pristine GaN (10-10) facet, surface N atom (bonded to 3 Ga, and to C of the adsorbate; level with the adsorbate-free surface's top heavy atom) beside intact adsorbed acetic acid, at a coverage of 1.01/nm²; r²SCAN+rVV10 (remark: at best metastable, as a reacted form is lower); length of the shortest nitrogen–gallium bond: 1.91 Å; longest N–Ga bond: 1.98 Å; N–C(ads) bond length: 1.54 Å